Calculated properties

crystal & symmetry & case & theory & remark & result \\
\hline
α-Al2O3 & R-3c, #167 & sodium atom occupying an aluminum lattice site, total spin moment of 2 μB in the 0 charge state and 1 μB in the -1 charge state & HISS & - & mass-weighted displacement ΔQ between the charge states (0/-1) 1.54 amu^½ Å; largest displacement of an atom between the charge states (0/-1) 0.15 Å \\
monoclinic HfO2 & - & defect pair of an oxygen vacancy defect and a barium atom occupying a hafnium lattice site, O site with 3 Hf ligands, mean bond length 2.08 Å, net spin moment 0 μB when the charge is 0 and 1 μB when it is -1 & DD-r2SCAN & - & mass-weighted displacement ΔQ between the charge states (0/-1) 4.23 amu^½ Å; largest displacement of an atom between the charge states (0/-1) 0.40 Å \\
C & Fd-3m, #227 & tungsten on a lattice site, total spin moment of 2 μB in the 0 charge state and 1 μB in the -1 charge state & DD-r2SCAN & - & mass-weighted displacement ΔQ between the charge states (0/-1) 0.19 amu^½ Å; largest displacement of an atom between the charge states (0/-1) 0.01 Å \\
h-BN & P6_3/mmc, #194 & silicon atom occupying a boron lattice site, total spin moment of 0 μB in the +1 charge state and 1 μB in the 0 charge state & DFT-r2SCAN & - & mass-weighted displacement ΔQ between the charge states (+1/0) 5.65 amu^½ Å; largest displacement of an atom between the charge states (+1/0) 0.84 Å \\
alpha-quartz SiO2 & P3221 & C on Si's site next to a vacancy of O, net spin 1 μB at charge -1 and 0 μB at charge -2 & DD-r2SCAN & it has rearranged away from the named sites & mass-weighted displacement ΔQ between the charge states (-1/-2) 3.42 amu^½ Å; largest displacement of an atom between the charge states (-1/-2) 0.28 Å \\
beta-Si3N4 & - & defect pair of a nitrogen vacancy defect and an aluminum atom occupying a silicon lattice site, N site with 3 Si ligands, mean bond length 1.74 Å, net spin moment 1 μB when the charge is -1 and 0 μB when it is -2 & HISS & the pair isn't bound at some charges & mass-weighted displacement ΔQ between the charge states (-1/-2) 1.54 amu^½ Å; largest displacement of an atom between the charge states (-1/-2) 0.20 Å \\
monoclinic ZrO2 & P21/c & Tc on Zr's site, net spin 3 μB at charge 0 and 2 μB at charge -1 & DFT-r2SCAN & - & mass-weighted displacement ΔQ between the charge states (0/-1) 1.20 amu^½ Å; largest displacement of an atom between the charge states (0/-1) 0.13 Å \\
monoclinic Ga2O3 & - & defect pair of an oxygen vacancy defect and a nitrogen atom occupying an oxygen lattice site, O sites with 4 Ga ligands, mean bond length 2.01 Å, and 3 Ga ligands, mean bond length 1.87 Å, net spin moment 1 μB when the charge is +2 and 0 μB when it is +1, metastable geometry at charge +1 & DFT-HSE06 & - & mass-weighted displacement ΔQ between the charge states (+2/+1) 2.17 amu^½ Å; largest displacement of an atom between the charge states (+2/+1) 0.20 Å \\
4H-SiC & P6_3mc, #186 & defect pair of a carbon vacancy defect and an oxygen atom occupying a carbon lattice site, hk configuration on C sites, total magnetic moment 1 μ_B for q = +1 and 0 μ_B for q = 0 & DFT-r2SCAN & - & mass-weighted displacement ΔQ between the charge states (+1/0) 1.25 amu^½ Å; largest displacement of an atom between the charge states (+1/0) 0.19 Å \\
Si & - & defect pair of a manganese interstitial and gold on a lattice site, total spin moment of 4 μB in the 0 charge state and 5 μB in the -1 charge state & DFT-r2SCAN & - & mass-weighted displacement ΔQ between the charge states (0/-1) 1.34 amu^½ Å; largest displacement of an atom between the charge states (0/-1) 0.07 Å \\
2H-WSe2 & - & chlorine atom occupying a selenium lattice site, total spin moment of 0 μB in the +1 charge state and 1 μB in the 0 charge state & DFT-HSE06 & - & mass-weighted displacement ΔQ between the charge states (+1/0) 2.77 amu^½ Å; largest displacement of an atom between the charge states (+1/0) 0.26 Å \\
InGaZnO4 & P2/m & Sn on In's site next to W on In's site, with its cations ordered, on the In site with 6 O neighbours at a mean 2.19 Å and the In site with 6 O neighbours at a mean 2.19 Å, net spin 1 μB at charge +3 and 2 μB at charge +2, in a metastable form at charge +2 & DD-r2SCAN & the pair isn't bound at some charges & mass-weighted displacement ΔQ between the charge states (+3/+2) 2.02 amu^½ Å; largest displacement of an atom between the charge states (+3/+2) 0.14 Å \\
HfZrO4 & Pc & N on O's site, on the O site with 2 Hf + 1 Zr neighbours at a mean 2.11 Å, net spin 1 μB at charge 0 and 0 μB at charge -1, in a metastable form at charge -1 & HISS & one charge is never the lowest (negative U) & mass-weighted displacement ΔQ between the charge states (0/-1) 2.87 amu^½ Å; largest displacement of an atom between the charge states (0/-1) 0.14 Å \\
ZnO & - & tellurium atom occupying an oxygen lattice site, spin state with total moment 0 μB for defect charge +4 and 1 μB for defect charge +3, metastable form of the defect at charge +3 & DFT-r2SCAN & the same atoms are lower as another defect; one charge is never the lowest (negative U); an unsure charge correction; one charge would lose its carrier to a band & mass-weighted displacement ΔQ between the charge states (+4/+3) 8.53 amu^½ Å; largest displacement of an atom between the charge states (+4/+3) 0.81 Å \\
AlN & - & phosphorus atom occupying a nitrogen lattice site, total spin moment of 1 μB in the +3 charge state and 0 μB in the +2 charge state & HISS & the same atoms are lower as another defect & mass-weighted displacement ΔQ between the charge states (+3/+2) 1.42 amu^½ Å; largest displacement of an atom between the charge states (+3/+2) 0.15 Å \\
hafnon (HfSiO4) & - & copper atom occupying a hafnium lattice site, total spin moment of 3 μB in the 0 charge state and 2 μB in the -1 charge state & DFT-r2SCAN & the same atoms are lower as another defect; the spin is unsure & mass-weighted displacement ΔQ between the charge states (0/-1) 1.67 amu^½ Å; largest displacement of an atom between the charge states (0/-1) 0.07 Å \\
interstitial hydrogen near the interface of a HfO2 layer on In-terminated InAs(001) & - & 6.2 Å into the InAs from interface 1, the upper cation-terminated (001) face of InAs against HfO2, bonded to 1 As at charge +1, bonded to 1 In at charge -1 & DFT-HSE06 & one site in one model; one charge is only metastable; its depth differs with its charge; this method missed its lab check; includes rebonding & mass-weighted displacement ΔQ between the charge states (+1/-1) 12.6 amu^½ Å \\
quartz-type GeO2 & - & yttrium atom occupying a germanium lattice site, total spin moment of 2 μB in the +1 charge state and 1 μB in the 0 charge state & DD-r2SCAN & it has rearranged away from the named sites; the same atoms are lower as another defect; the spin is unsure & mass-weighted displacement ΔQ between the charge states (+1/0) 11.09 amu^½ Å; largest displacement of an atom between the charge states (+1/0) 0.81 Å \\
interstitial Ga near the interface in model 2 of a-SiO2 on a-InGaZnO4 & - & d = 0.9 Å into a-InGaZnO4 (interface 2), coordination 5 O for charge +3 and 3 O + 1 Si for charge +1 & DFT-HSE06 & one site in one model; one charge is only metastable; the glass itself may hold the carrier; includes a wider rearrangement of the stack; not converged with the cell's size; an unsure charge correction; this method missed its lab check; includes rebonding & mass-weighted displacement ΔQ between the charge states (+3/+1) 26.6 amu^½ Å \\
GaN & - & defect pair of an arsenic atom occupying a nitrogen lattice site and an arsenic atom occupying a nitrogen lattice site, total spin moment of 1 μB in the +1 charge state and 0 μB in the 0 charge state & DD-r2SCAN & - & mass-weighted displacement ΔQ between the charge states (+1/0) 2.74 amu^½ Å; largest displacement of an atom between the charge states (+1/0) 0.15 Å \\
an As vacancy near the interface of pseudomorphic Al0.25Ga0.75As on GaAs(001) & - & 5.0 Å into the Al0.25Ga0.75As from interface 1, at a site bonded to 1 Al + 3 Ga & DFT-HSE06 & one site in one model; the defect moves or rebonds away from this site; includes a wider rearrangement of the stack; not converged with the cell's size; this method missed its lab check; includes rebonding & mass-weighted displacement ΔQ between the charge states (-1/-3) 39.4 amu^½ Å \\
bixbyite In2O3 & - & nitrogen atom occupying an oxygen lattice site, total spin moment of 0 μB in the +5 charge state and 1 μB in the +4 charge state & DFT-r2SCAN & it has rearranged away from the named sites; an unsure charge correction; one charge would lose its carrier to a band; the same atoms are lower as another defect & mass-weighted displacement ΔQ between the charge states (+5/+4) 3.69 amu^½ Å; largest displacement of an atom between the charge states (+5/+4) 0.37 Å \\
MgO & Fm-3m & Ag on Mg's site, net spin 1 μB at charge +2 and 2 μB at charge +1 & HISS & - & mass-weighted displacement ΔQ between the charge states (+2/+1) 1.36 amu^½ Å; largest displacement of an atom between the charge states (+2/+1) 0.14 Å \\
GaAs & - & iron atom occupying a gallium lattice site, total spin moment of 5 μB in the 0 charge state and 4 μB in the -1 charge state & DD-r2SCAN & - & mass-weighted displacement ΔQ between the charge states (0/-1) 1.09 amu^½ Å; largest displacement of an atom between the charge states (0/-1) 0.03 Å \\